First-principles data

the study of adsorption in the RPA (on RPBE's orbitals and structures) gives Ni3Ga2Si4 (101) (No. 71) (sites: 2) a RPA site energy difference for adsorbed H (atop minus most favorable other site) of 0.02 eV and a RPA energy of atop CO relative to its most stable non-atop site of -0.30 eV.
the study of adsorption in the RPA (on RPBE's orbitals and structures) predicts that NiIrGe2 (011) (No. 11) (sites: 2) has a RPA site energy difference for adsorbed H (atop minus most favorable other site) of -0.11 eV.
the study of adsorption in the RPA (on RPBE's orbitals and structures) gives Pt2GeSi (001) (No. 11) (sites: 2) a RPA site energy difference for adsorbed H (atop minus most favorable other site) of -0.30 eV.
the study of adsorption in the RPA (on RPBE's orbitals and structures) gives a (010)-oriented surface of nickel monogermanide (NiGe) (No. 63) (sites: 2) a RPA site energy difference for adsorbed H (atop minus most favorable other site) of 0.00 eV and a RPA energy of atop CO relative to its most stable non-atop site of -0.46 eV.
the study of adsorption in the RPA (on RPBE's orbitals and structures) gives CsCl-type ScPd (110) (sites: 2) a RPA site energy difference for adsorbed H (atop minus most favorable other site) of 0.70 eV and a RPA energy of atop CO relative to its most stable non-atop site of 0.43 eV.